First-principles data

formula; space group; case; method; remark; result
BaCrO₄; Cmcm; -; GGA-PBEsol; doubtful; m_h* (harmonic average over directions) 6.192 m_0
Ti₅In₂Bi; Fmmm; -; r2SCAN+rVV10; -; electronic density of states near the Fermi level (within about 0.4 eV) 0.876 states/eV per atom
PtSe₂; R-3m; Rh replacing Pt (Rh_Pt), substitution level 1/8; r2SCAN+rVV10; -; "lattice parameter a 3.714 Å; lattice constant c 32.17 Å; ⟨d_NN⟩ (dopant site, 6-fold coordination) 2.487 Å; volumetric strain based on volume per atom -2.834 %"
YVGe; P4/nmm; (100)-oriented surface, 9.6 Å thick film; r2SCAN meta-GGA; doubtful; magnetic moment per atom 0.06 μB/atom
K₂AlGaSe₄; C2; -; SCAN+rVV10; -; conduction-band effective mass 0.29 m_0
TiSiO4; P63mc; -; BEEF-vdW; doubtful: it includes the strain energy of another functional's geometry; ΔH_mix relative to SiO₂ (P63/mmc) and TiO₂ (P63/mmc) 3.581 meV atom⁻¹
HgZn₄S₄Se; Imm2; -; PET-OMat-S (machine-learned potential); -; V/N 22.1 Å^3/atom
CsClF; I4/mmm; (110)-oriented surface, 6.0 Å thick film; HSE06 hybrid DFT; -; electron affinity 2.05 eV
UCu₂As₂; P-3m1; (11-20)-oriented surface, 6.0 Å thick film; rVV10; -; "electronic density of states near the Fermi level (within about 0.2 eV) 0.719 states/eV per atom; spin polarization ratio near the Fermi energy 92.78 %; largest atomic spin magnetic moment 2.123 μ_B"
Mg₃Ir₂Ag; -; (110)-oriented slab, about 11 Å thick, orientation given in the ordered crystal's axes, with gold in place of the outermost silver; DFT-LDA; -; WF 4.63 eV
Zr2Pt2GaBi; I-42d; -; HSE06 hybrid DFT; -; V/N 21.1 Å^3/atom
Ca₂AsH; P4/nmm; -; DFT-LDA; -; m_h* (harmonic average over directions) 0.494 m_0